Computed values

| Crystal | Space group | Case | Functional | Remark | C$_Q$(⁶³Cu) [MHz] |
|---|---|---|---|---|---|
| α-Al2O3 | R-3c | C on O's site next to interstitial Cu, charge 0, spin 1/2, about C1 symmetry, nucleus: Cu with 1 C at 1.91 Å, 5 O at 2.04 to 2.10 Å and 2 Al at 2.21 to 2.23 Å, part of the defect and with the most spin | r²SCAN on HSE06 geometries | not checked against measurements | -34.1 |
| low quartz (SiO$_2$) | - | Cu–Sn complex (Cu$_{i}$–Sn$_{Si}$), charge +2, spin 1/2, about C1 symmetry, nucleus: Cu with 4 O at 1.87 to 2.22 Å, part of the defect and with the most spin | DD-PBE0 on HSE06 geometries | not checked against measurements | -89.5 |
| monoclinic HfO$_2$ | - | Cu–Lu complex (Cu$_{i}$–Lu$_{Hf}$), charge -1, spin 1/2, about C1 symmetry, nucleus: Cu with 4 O at 1.96 to 2.34 Å, 3 Hf at 2.59 to 2.74 Å and 1 Lu at 2.64 Å, part of the defect and with the most spin | r²SCAN on HSE06 geometries | not checked against measurements; this charge is never the stable one | -39.2 |
| wurtzite ZnO | - | Li–Cu complex (LiZn–CuZn), charge 0, spin 1, about Cs symmetry, nucleus: Cu with 4 O at 1.85 to 1.92 Å, part of the defect and with the most spin | r²SCAN on HSE06 geometries | not checked against measurements | 42.7 |
| rutile GeO$_2$ | - | Ge-site Cu (CuGe), charge +1, spin 2, about C2v symmetry, nucleus: Cu with 6 O at 1.90 to 1.98 Å, part of the defect and with the most spin | r²SCAN on HSE06 geometries | not checked against measurements; not a gapped ground state in this method; the sign means little, as η is near 1 | -2.41 |
| BN | F-43m | Cu on B's site, charge 0, spin 1, about C2v symmetry, nucleus: Cu with 4 N at 1.79 to 1.82 Å, part of the defect and with the most spin | DD-PBE0 on HSE06 geometries | not checked against measurements | -84.0 |